First-principles data

wurtzite GaN, Be interstitial paired with Ga-site Fe (Be_{i}–Fe_{Ga}), charge 0, Cs symmetry, local vibrational mode: the highest of 4 found about its light atoms; RPBE at r²SCAN's lattice; harmonic frequency 979 cm-1